Computed values

When a (100) slab of calcium silver phosphide CaAg2P2 (space group I4/mmm, tetragonal) (6.3 Å film) is calculated with DFT (PBE), the surface energy is 0.75 J/m².

We ran MACE-MPA-0+D3(BJ) (machine-learned potential) on a (100) slab of zinc tin oxide ZnSnO3 (space group C2/m, monoclinic) (19.0 Å film) and found that its surface energy is 0.95 J/m².

We ran DFT (r2SCAN) on Ni2PAs(010) (space group C2/m, monoclinic) (5.2 Å film) (remark: doubtful: it includes the strain energy of another functional's geometry) and found that its surface energy is 1.22 J/m².

In the lab, Fe2O3 (R-3c) shows a mean surface energy of 1.35 J/m² (300 K). When the (0001) surface of Fe2O3 (space group R-3c) (6.6 Å film) is calculated with DFT (PBEsol), the surface energy is 1.40 J/m².